Simulation summary

With HSE, we obtain for a (010)-oriented TaVO5 surface (No. 11) (7.4 Å thick layer) an EA of 4.59 eV. With GGA-PBE, we obtain for the (101) surface of bismuth oxytelluride (Bi2O2Te) (No. 139) (7.6 Å thick layer) an EA of 3.08 eV. Calculations on a (10-10)-oriented wurtzite germanium carbide surface (No. 186) (H-passivated thin film, t = 16.9 Å) with PBE+D3(BJ) yield an EA of 1.86 eV. With HSE06@PBE, we obtain for a (110)-oriented rutile zinc fluoride surface (No. 136) (6.7 Å thick layer) an EA of 4.62 eV. Calculations on a (11-20)-oriented ordered In0.5Al0.5P0.5As0.5 surface (No. 160) (6.1 Å thick layer) with GGA-PBEsol yield an EA of 4.88 eV. With PBE+rVV10L, we obtain for a (110)-oriented LT-TiPtGe surface (10.6 Å thick layer) an EA of 4.33 eV. With optB88-vdW, we obtain for a (100)-oriented In2AlAs3 surface (No. 119) (4.2 Å thick layer) an EA of 3.58 eV. Measurements on the (10-10) surface of ZnO (P63mc) find an electron affinity of 4.6 eV (single crystal, (10-10) face, sputtered and annealed, extrapolated to time zero after annealing, ARUPS). With GGA-PBE, we obtain for a (10-10)-oriented B4 zinc oxide surface (11.2 Å thick layer) an EA of 4.78 eV. Calculations on a (11-20)-oriented ordered AlP0.4As0.6 surface (No. 160) (5.9 Å thick layer) with HSE yield an EA of 4.87 eV. In experiments on HfO2 (phase not stated), the electron affinity is 2.7 eV. Calculations on a (001)-oriented m-hafnium oxide surface (7.9 Å thick layer) with GGA-PBE yield an EA of 2.80 eV. Calculations on a (010)-oriented MgBe3O4 surface (No. 8) (5.7 Å thick layer) with PW91 yield an EA of 2.04 eV. Calculations on a (11-20)-oriented ordered Ga0.5Al0.5P surface (No. 156) (7.8 Å thick layer) with PBE0@PBE yield an EA of 3.33 eV.